Simulation summary

* Mg at the Σ11 (113)[1-10] symmetric tilt grain boundary in fcc Al, substituting for Al, 1.08 solute atoms per nm²: r2SCAN meta-GGA min. Mg-Al interatomic distance, d_min 2.88 Å, segregation-induced normal expansion of the grain boundary, relative to the undecorated boundary 0.04 Å